First-principles data

PBE gives monoclinic NiPd intermetallic (C2/m) a mean distance d_avg of the 12 nearest atoms from the Ni site of 2.647 Å.

PBEsol predicts that monoclinic RhCoNi2 intermetallic (C2/m) has a mean distance d_avg of the 12 nearest atoms from the Ni site of 2.524 Å.

PBEsol predicts that monoclinic NiCu3 intermetallic (C2/m) has a mean distance d_avg of the 12 nearest atoms from the Ni site of 2.496 Å.